DFT results

r²SCAN+rVV10//rev-vdW-DF2 predicts that the reaction Ru(EtCp)(dmpd)* + O* → Ru(CH3C(CH)CHC(CH2)CH3)(EtCp)* + OH* on Ru(0001) precovered with 5.0 O per nm² (1.59 nm² cell, dmpd: 2,4-dimethylpentadienyl) (remark: the same calculation in rev-vdW-DF2 missed its lab check on clean surfaces' barriers) has a barrier height from the separately adsorbed reactants of 1.28 eV.
RPBE//rev-vdW-DF2 gives *MoCl₅ + *Al → *MoCl₄ + *AlCl on Mo(321) (remark: the barrier may be far too high, as the path may not begin at the reactant's lowest pose) a barrier height from the separately adsorbed reactants of 0.64 eV.